tetragonal Nb2S (space group P4/nmm) by r²SCAN+D3(BJ) → minimum optical phonon frequency ω_min at the Γ point (imaginary modes negative) 77.39 cm-1